## exchange reaction WO2Cl2(g) + SiH2I2(g) → WO2ClI(g) + SiH2ClI(g)
ωB97X-D3(BJ) results
length of the new tungsten–iodine bond in the first reaction product: 2.58 Å
MBO of the newly formed W–I bond in product 1: 1.13
Hirshfeld charge of W in the first product: 0.70 e
interatomic distance R(Si-Cl) of the newly created bond in the second product: 2.04 Å
MBO(Si–Cl) for the new bond in the second product: 1.18
Hirshfeld charge of the silicon atom in the second product: 0.30 e